Simulation summary

- hexagonal AlC2Nb2Ti (space group P63/mmc, no. 194): PET-MAD-S 1.6 (machine-learned potential) E_f -0.80 eV per atom